Calculated properties

## H_O in the TiN(001)–m-ZrO2(010)–TiN(001) capacitor stack with 5.5 surplus O per nm², 2.0 Å from the electrode's outer plane at interface 1, at a site bonded to 1 Ti + 2 Zr, 9.2×10¹³ per cm²
DFT-r2SCAN results
remark: one site in one model; the defect moves or rebonds away from this site; includes another atom's leaving its site; includes a wider rearrangement of the stack; not checked against measurements
formation energy at the metal gate Fermi level, chemical potentials from H2 and O2 molecules: 1.75 eV

## interstitial O in a stack of monoclinic HfO2(001) between TiN(111) electrodes, 1.3 Å from the electrode's outer plane at interface 2, 6.3×10¹³ per cm²
LAK results
remark: one site in one model; not checked against measurements
defect formation energy at the electrode Fermi level, referenced to O2 molecules: -5.56 eV